Simulation summary

A surface Hf atom (bonded to 6 O, and to N of the adsorbate; 3.2 Å below the adsorbate-free surface's top heavy atom) beside intact adsorbed trimethyl(pyrrolidino)silane on a-HfO2 with OH coverage of 6.7 nm⁻² (surface coverage 0.84 nm⁻²) was studied in HSE06 ΔSCF on r2SCAN+rVV10 geometries (remark: its lab check passed, but had no case like this; one small patch, and a learned potential made the glass; its calibration, in a metal, may not carry over; less sure for a transition metal in a compound), where its Hf 4f7/2 XPS peak position on a binding-energy scale zeroed at the adsorbate-free surface's vacuum level and calibrated with one measured line equals 20.81 eV.